Calculated properties

When *Al(C2H5)2Cl → *Al(C2H5)2 + *Cl on the Al/Ir-terminated IrAl(110) facet is calculated with optB88-vdW//rev-vdW-DF2 (remark: the same calculation in rev-vdW-DF2 missed its lab check), the activation barrier from the adsorbed reactant is 0.29 eV and the energy of the transition state relative to the gas-phase reactant is -1.78 eV.
When an interstitial N2 molecule in amorphous In-Ga-Zn oxide (In:Ga:Zn = 3:2:1) (at a site beside a void where it rests at charge 0 as an N2 molecule, with N bonded to no metal, and N bonded to In at 2.49 Å, Fermi level at the conduction band minimum, against N2 gas) is calculated with HSE06 (remark: a learned potential made the glass; not checked against measurements; without dispersion; one site in one model), the formation energy (charge 0) is 1.95 eV.
We ran LAK on r2SCAN geometries on an O atom (neighbours Ga at 1.82 Å (which has 3 O), Ga at 1.85 Å (4 O), In at 2.28 Å (5 O); 3.26 Å from the defect) at an O vacancy (charge +1; the missing O was bonded to 1 Ga and 3 Zn; nearest metals Ga at 1.8 Å, Zn at 1.9 Å, Zn at 2.3 Å, Zn at 2.7 Å and Zn at 3.0 Å) in amorphous mixed oxide of indium, gallium and zinc in the atomic proportions 1:3:6 (remark: a learned potential made the glass; this form is never the stable one in HSE06) and found that its net s spin on the atom (in its PAW sphere) is 0.003 electrons and its net p spin on the atom (in its PAW sphere) is 0.042 electrons.
We ran PBEsol ΔSCF on HSE06 geometries on an O atom (bonded to 1 Si at 1.62 Å and 1 Hf at 1.97 Å with an angle of 132°; 2.4 Å from the defect's centre; 1.5 Å into the amorphous SiO2 from the interface) at interstitial H (charge -1; 2.3 Å into the amorphous SiO2 from the interface) in a stack of all-amorphous HfO2-on-SiO2 stack (remark: atoms' shifts narrowly missed their lab check; one small model of the interface) and found that its core-level O 1s binding-energy shift (relative to the same atom without the defect) is -2.18 eV, its initial-state part of the O 1s shift (relative to the same atom without the defect) is -1.96 eV and its final-state (screening) part of the O 1s shift (relative to the same atom without the defect) is -0.22 eV.
We ran r²SCAN on a Zn atom (neighbours O at 1.94, 1.95 and 2.01 Å; nearest metal Zn at 2.97 Å; 1.95 Å from the defect) at an O vacancy (charge +1; the missing O was bonded to 1 Ga and 2 Zn; nearest metals Ga at 1.8 Å, Zn at 2.0 Å, Zn at 2.7 Å, Zn at 2.8 Å and Zn at 2.8 Å) in amorphous Ga-Zn oxide (Ga:Zn = 1:5) (remark: a learned potential made the glass; this form is never the stable one in HSE06) and found that its net s spin on the atom (in its PAW sphere) is 0.014 electrons, its net p spin on the atom (in its PAW sphere) is 0.024 electrons and its net d spin on the atom (in its PAW sphere) is 0.014 electrons.
We ran PBE0-D3(BJ)/SMD//B3LYP-D4 on the solution-phase reaction HF + GeHF2(GeH3) → GeHF3 + GeH4 (solvent: water) (purely implicit solvation in pure water, undissociated molecules at 1 M) (remark: checked against only a few measurements; the continuum hydrates HF too weakly) and found that its Gibbs energy of reaction at 25 °C is -16.2 kJ/mol.
We ran r2SCAN+rVV10 on a C atom (bonded to H, 2 C and Hf, and to Ru of the surface; one of 5 alike) of intact adsorbed HfCp2Me2 on uncovered (0001) face of ruthenium (coverage 0.99 × 10¹⁴ cm⁻²) (remark: at best metastable, as a reacted form is lower) and found that its bond length C-H is 1.08 Å, its shortest bond length C-C is 1.45 Å, its longest bond length C-C is 1.48 Å, its bond length C-Hf is 2.60 Å, its bond length C-Ru (to the surface) is 2.28 Å and its height above the adsorbate-free surface's top heavy atom is 2.2 Å.
We ran ωB97M-V/C-PCM//B3LYP-D4 with no outer waters and a literature proton hydration energy on the aqueous [Pt(OH)3(H2O)3]⁺/[Pt(OH)3(H2O)]⁻ redox couple (2 e⁻, 2 H2O released on reduction) (remark: the same calculation in ωB97M-V/SMD missed its lab check) and found that its standard reduction potential vs SHE is 0.83 V.
We ran LAK on r2SCAN geometries on an In atom (bonded to 6 O; 3.36 Å from the defect) at an O vacancy holding two H (charge +2; as one H on metal and a hydroxyl; the missing O was bonded to 2 In and 1 Ga; nearest metals Ga at 1.9 Å, In at 2.0 Å, In at 2.3 Å, Ga at 3.3 Å and Zn at 3.6 Å) in amorphous InGaZnO4 quenched at 3 K/ps (remark: such values missed their lab check, which had only other elements; a learned potential made the glass) and found that its quadrupole coupling C_Q of ¹¹⁵In is -329 MHz.
When a defect pair of a N vacancy defect and substitutional Li on the Al site in wurtzite AlN (ground-state structure at each charge state q) is calculated with DD-r2SCAN (remark: not checked against measurements), the relaxation volume (charge +1, Fermi level at the valence band top) is 8.0 Å³, the relaxation volume (charge +1, Fermi level at the conduction band bottom) is 15.0 Å³, the slope of the formation energy with tensile biaxial strain in the (001) plane (charge +1, Fermi level at the valence band top) is -117 meV/%, the slope of the formation energy with tensile strain under uniaxial stress along [100] (charge +1, Fermi level at the valence band top, minimum over orientations) is -53 meV/% and the slope of the formation energy with tensile strain under uniaxial stress along [100] (charge +1, Fermi level at the valence band top, maximum over orientations) is -36 meV/%.
When a surface Si atom (bonded to 3 Si; level with the surface's top heavy atom; one of 4 alike) of bare Si(100) slab with p(2×2) dimer buckling is calculated with PBEsol ΔSCF on r2SCAN+rVV10 geometries, the core-level Si 2p3/2 binding energy (from the vacuum level, calibrated to one measured line) is 103.91 eV and the core-level Si 2p3/2 binding-energy shift (relative to the substrate's own line) is -0.43 eV.
We ran rev-vdW-DF2//r2SCAN+rVV10 on the reaction CHO2* → H* + CO2 at a full inhibitor layer of HCOOH (bound by HCOOH → CHO2* + ½ H2; 7.4 per nm²) on clean (110) facet of W (1.48 nm² surface unit cell) (remark: r2SCAN+rVV10 missed its lab check on layers' densities and losses; a higher saddle may lie on the way) and found that its activation barrier is 1.52 eV.
When a C atom (in a molecule with no bond to the surface; bonded to 3 H and C; C-C 1.53 Å; one of 2 alike) of intact adsorbed Zr(NEtMe)4 on amorphous SiO2 with 4.1 OH groups/nm² (coverage 0.69 × 10¹⁴ cm⁻²) is calculated with r2SCAN on r2SCAN+rVV10 geometries (remark: one small patch, and a learned potential made the glass; the surface is metastable, as it has a lower form; at best metastable, as a reacted form is lower), the Bader charge of C (ground state) is 0.08 e, the Bader charge of C (with the core hole, counting its charge) is -1.07 e, the adsorbate's gain of Bader electrons with the core hole (which overstates the charge transfer) is 0.06 and the range of the initial-state C 1s shifts over the like atoms (highest less lowest) is 0.08 eV.
We ran RPBE//rev-vdW-DF2 on the reaction PH3* → PH2* + H* on Al-terminated RuAl(100) (remark: not checked against measurements) and found that its reaction energy (each species adsorbed separately) is -0.75 eV.
We ran HSE06 on r2SCAN geometries on an O atom (bonded to 2 Ga; to 3 Ga without the defect; 1.59 Å from the defect) at interstitial H (charge -1; as a hydroxyl; nearest metals Ga at 2.2 Å, Ga at 2.7 Å, Ga at 3.0 Å, Ga at 3.2 Å and Ga at 3.3 Å) in amorphous Ga2O3 (a-Ga2O3) (remark: such values missed their lab check; a learned potential made the glass; metals trap two of the electrons, and in HSE06 such forms are almost never as stable as charge +1; includes a lasting rearrangement of the glass) and found that its quadrupole coupling C_Q of ¹⁷O is 4.64 MHz.
We ran r2SCAN+rVV10 on a Si dangling bond with two Ge back bonds and one O back bond near the interface between a HfO2/SiO2 stack and Si0.75Ge0.25(001) strained to the Si lattice constant (0.4 Å into the Si0.75Ge0.25 from interface 4, the lower (001) face of Si0.75Ge0.25 against SiO2, total charge 0, reaction: among the atoms of Si-Cl + H2O, a step that breaks Si-Cl and forms Si-O, Hf-Cl and Cl-H) (remark: one path at one site in one model; not checked against measurements) and found that its energy of the final state relative to the neutral passivated site alone and H2O in the gas is -1.09 eV.